Calculated properties

With MACE-MPA-0 (machine-learned potential), we obtain for RuPt<sub>8</sub> (I4/mmm) a shear modulus (Hill average) of 72.91 GPa, a Young's modulus (Hill average) of 199.8 GPa, an elastic constant C11 of 361.5 GPa, an elastic constant C12 of 184.0 GPa, an elastic constant C13 of 222.8 GPa and an elastic constant C33 of 325.6 GPa. With PET-OMat-S (machine-learned potential), we obtain for B<sub>2</sub>Al<sub>2</sub>AsSb<sub>3</sub> (Fmm2) a shear modulus (Hill average) of 40.20 GPa, a Young's modulus (Hill average) of 101.3 GPa, a Poisson's ratio (Hill average) of 0.261, a Vickers hardness (empirical estimate) of 6.070 GPa, a longitudinal speed of sound in a polycrystal of 5.122 km/s and a transverse speed of sound in a polycrystal of 2.914 km/s.